Simulation summary

r2SCAN meta-GGA gives zinc-blende scandium(III) nitride (110) (10.3 Å film) a mean distance to the nearest neighbour of 2.058 Å, a distance between the film's outermost nuclei of 8.450 Å and a shortest distance between two atoms of 2.014 Å.